Simulation summary

Formula, Space group, Case, Method, Remark, Result
MgScGaO4, R3m, +4.5% uniaxial strain along [0001], DFT-LDA, -, strain energy 12.68 meV per atom; longitudinal stress in uniaxial tension (+) or compression (−) 8.451 GPa
ordered Mg₀.₅Zn₀.₅O, "P3m1, no. 156", -2.4% uniaxial strain along [11-20], rigid-ion Morse (force field), -, strain energy 2.084 meV per atom; longitudinal stress in uniaxial tension (+) or compression (−) -2.396 GPa
Si₅Sn, "Imm2, no. 44", -3% biaxial strain in the (001) plane, vdW-DF-cx, -, "strain energy 18.63 meV per atom; average in-plane normal stress (+ tensile, − compressive) -4.452 GPa"
brookite TiO2, Pbca, -0.8% biaxial strain in the (010) plane, rigid-ion Morse (force field), -, "strain energy 1.626 meV per atom; average in-plane normal stress (+ tensile, − compressive) -2.979 GPa"
HfO₈Ti₂Zr, "Pm, no. 6", "+2% uniaxial strain along [001], other dimensions held", DFT (PBEsol), -, strain energy 2.838 meV per atom; longitudinal stress in uniaxial tension (+) or compression (−) 2.730 GPa
Cr₄FeMgO₈, "Imm2, no. 44", +0.75% uniaxial strain along [100], SevenNet-0 (machine-learned potential), doubtful, strain energy 0.195 meV per atom; longitudinal stress in uniaxial tension (+) or compression (−) 0.776 GPa
AsGaInP, "Cm, no. 8", -1.5% biaxial strain in the (001) plane, DFT (PBE), -, "strain energy 4.094 meV per atom; average in-plane normal stress (+ tensile, − compressive) -1.719 GPa"
La₃O₆Sc, "R3, no. 146", "+1.6% biaxial strain in the (0001) plane, other dimensions held", DFT (PBEsol), -, "strain energy 7.161 meV per atom; average in-plane normal stress (+ tensile, − compressive) 4.343 GPa"
PdSn, Pnma, +2% biaxial strain in the (100) plane, PET-OMat-S (machine-learned potential), -, "strain energy 2.181 meV per atom; average in-plane normal stress (+ tensile, − compressive) 0.750 GPa"
BaO₆SrTiZr, "Pmm2, no. 25", "+4.5% biaxial strain in the (001) plane, other dimensions held", DFT (r2SCAN), -, "strain energy 59.56 meV per atom; average in-plane normal stress (+ tensile, − compressive) 13.80 GPa"
N₂RuZr, "R-3m, no. 166", +2% biaxial strain in the (0001) plane, PET-OMAD-S+D3(BJ) (machine-learned potential), -, "strain energy 18.32 meV per atom; average in-plane normal stress (+ tensile, − compressive) 12.77 GPa"
La₂NiSb₄Zn, "P-4m2, no. 115", -1.6% biaxial strain in the (110) plane, SevenNet-0 (machine-learned potential), -, "strain energy 3.858 meV per atom; average in-plane normal stress (+ tensile, − compressive) -1.569 GPa"
HfO₄Si, "Cmmm, no. 65", +0.75% uniaxial strain along [001], DFT (PBE), -, strain energy 0.574 meV per atom; longitudinal stress in uniaxial tension (+) or compression (−) 2.581 GPa
CoAg2Cu, Ama2, "+2% uniaxial strain along [010], other dimensions held", EAM (force field), -, strain energy 3.120 meV per atom; longitudinal stress in uniaxial tension (+) or compression (−) 3.276 GPa
Sn, Imma, -4.5% biaxial strain in the (001) plane, GFN1-xTB (tight binding), doubtful, "strain energy 84.85 meV per atom; average in-plane normal stress (+ tensile, − compressive) -14.60 GPa"
LuO₈ScTa₂, "P2, no. 3", -1.5% uniaxial strain along [001], DFT (PBE), -, strain energy 1.835 meV per atom; longitudinal stress in uniaxial tension (+) or compression (−) -2.973 GPa
ordered Hf₀.₇₅Zr₀.₂₅O₂, "P-42m, no. 111", +1% biaxial strain in the (001) plane, DFT (PBEsol), -, "strain energy 3.745 meV per atom; average in-plane normal stress (+ tensile, − compressive) 5.838 GPa"
8H-CSi, -, -1.5% uniaxial strain along [0001], PET-OMAD-S (machine-learned potential), -, strain energy 3.767 meV per atom; longitudinal stress in uniaxial tension (+) or compression (−) -7.828 GPa
GeSn₂Te₃, "P-3m1, no. 164", "+1.6% biaxial strain in the (10-10) plane, other dimensions held", DFT (PBEsol), -, "strain energy 5.111 meV per atom; average in-plane normal stress (+ tensile, − compressive) 1.825 GPa"
Lu2TaNbO8, Immm, +1.2% uniaxial strain along [001], PET-OMAD-S (machine-learned potential), -, strain energy 0.629 meV per atom; longitudinal stress in uniaxial tension (+) or compression (−) 1.329 GPa
Ca₄O₅Zn, "I4/mmm, no. 139", +0.8% uniaxial strain along [001], PET-OMat-S (machine-learned potential), -, strain energy 0.430 meV per atom; longitudinal stress in uniaxial tension (+) or compression (−) 1.277 GPa
ordered Mg₀.₂Zn₀.₈O, "Imm2, no. 44", +2.4% uniaxial strain along [010], PET-MAD-S 1.6 (machine-learned potential), -, strain energy 2.323 meV per atom; longitudinal stress in uniaxial tension (+) or compression (−) 2.552 GPa
CuAu-ordered In₀.₅Ga₀.₅Sb, -, -2.4% uniaxial strain along [100], DFT (PBE), -, strain energy 3.689 meV per atom; longitudinal stress in uniaxial tension (+) or compression (−) -1.527 GPa
BN, "P6₃/mmc, no. 194", +1% biaxial strain in the (0001) plane, DFT-LDA, -, "strain energy 5.462 meV per atom; average in-plane normal stress (+ tensile, − compressive) 10.96 GPa"